| Formula | Space group | System | Theory | Remark | Computed E_gap [eV] | expt. |
|---|---|---|---|---|---|---|
| BeAs2 | C2/c, No. 15 | at a pressure of 16 GPa | revPBE0 | - | 1.60 | - |
| C18H14O2Se2 | P-1 | +1.5% biaxial strain in the (010) plane | DD-r2SCANH | doubtful: the k-mesh, or the interpolation on it, may be too coarse | 1.37 | - |
| Ag2Ta2Se5S | Cm | +2% uniaxial strain along [010] | HSE06 hybrid DFT | doubtful | 0.37 | - |
| MnS6F2 | C2/m, No. 12 | (010)-plane biaxial strain: -3.6%, cell clamped out of plane | HSE06 hybrid DFT | - | 2.22 | - |
| ordered Sb2S0.5Se1.5Te | R3m, No. 160 | -3% (0001) biaxial strain | HSE06+D3 | - | 0.60 | - |
| Sn2PtS3Se3 | P3m1, No. 156 | (0001)-plane biaxial strain: +1.6%, cell clamped out of plane | SCAN0 | - | 1.75 | - |
| Ti4SnN2 | Cmcm, No. 63 | - | r2SCAN meta-GGA | - | 0.00 | - |
| Sn3Se4 | Pbam, No. 55 | using the Pb3Se4 cell parameters | GGA-PBEsol | - | 0.00 | - |
| AlBiO3 | C2/m, No. 12 | using the ScBiO3 cell parameters | HSE06 hybrid DFT | - | 4.06 | - |
| HfZrPtTe6 | P3m1 | - | r2SCAN-L | - | 0.00 | - |
| SrHOCl | P63mc, No. 186 | +1.5% (11-20) biaxial strain | HSE06 hybrid DFT | - | 6.46 | - |
| BaSrLaBiO6 | Cm | - | evGW0@r2SCAN | - | 4.09 | - |
| Rb2SiH6 | Fm-3m, No. 225 | -2% (111) biaxial strain | r2SCAN0 | - | 4.20 | - |
| Ca4Ni4Al | C2/m, No. 12 | +0.75% (010) biaxial strain | HSE06 hybrid DFT | - | 0.00 | - |
| TiSnPtS6 | Cm, No. 8 | - | HSE06 hybrid DFT | - | 1.73 | - |
| ordered Cs0.5Rb0.5CdBi | P4mm, No. 99 | - | r2SCAN meta-GGA | - | 0.00 | - |
| 3R delafossite YCuO2 | - | (0001)-plane biaxial strain: +3%, cell clamped out of plane | B3LYP | - | 4.50 | unstrained YCuO2 (phase not stated): optical gap 3.5 eV |
| ordered Ga0.5Al0.5N | Cm, No. 8 | -0.8% (001) biaxial strain | DFT-LDA | - | 3.17 | - |
| ordered AlP0.5As0.5 | Pmn21, No. 31 | - | evGW0@r2SCAN | - | 2.52 | - |
| ordered In0.5Ga0.25Al0.25N | Imm2, No. 44 | +2% (001) biaxial strain | HSE06 hybrid DFT | - | 1.37 | - |
| CuMnGaS3 | P1, No. 1 | all spins aligned parallel | HSE06 hybrid DFT | - | 1.78 | - |
| C4H6N2Te2Ge | Pmmn, No. 59 | at a pressure of 4 GPa | r2SCAN+D3(BJ)-ATM+SOC | - | 2.08 | - |
| LaAgSbF | P4/nmm, No. 129 | using the LaAgAsF cell parameters | WC | - | 0.00 | - |
| boron monoarsenide | P42/mnm, No. 136 | - | GFN1-xTB (tight binding) | - | 1.59 | BAs (zincblende, F-43m): band gap 1.82 eV |
| C5H5NO3S | P21/c | - | DD-RSH-CAM | - | 6.25 | - |
| HfS2Br2 | C2/m, No. 12 | - | HSE06+D3 | - | 2.61 | - |
| TlPbGeO3F | P-6m2, No. 187 | at a pressure of 5 GPa | LAK | - | 2.31 | - |
| CaBi2SnO6 | P-6m2, No. 187 | - | HSE06 hybrid DFT | - | 1.97 | - |
| Nb8Ti | I4/mmm, No. 139 | - | HSE06 hybrid DFT | - | 0.00 | - |
| ordered In0.25Al0.75Sb0.5As0.5 | R3m, No. 160 | -0.75% (0001) biaxial strain | HSE06 hybrid DFT | - | 0.36 | - |
| Ni4GaSn2Sb | I4/mmm, No. 139 | - | HISS | - | 0.00 | - |
| BaYLiTe3 | P21/m, No. 11 | using the BaYLiSe3 cell parameters | AM05 | - | 0.32 | - |